Calculated properties

Task: estimate the DFT (r2SCAN) result for hexagonal Hf4C2BiSb in #187.
Answer: compression modulus 144 GPa